{"formula": "Ti on the Ni site at the Σ3 (112)[1-10] symmetric tilt grain boundary of CsCl-type NiAl", "case": "1.24 solute atoms/nm²", "xc": "r²SCAN", "remark": "not checked against measurements", "segregation energy at the most favorable site relative to the corresponding bulk NiAl site, negative if segregating [eV]": -0.67}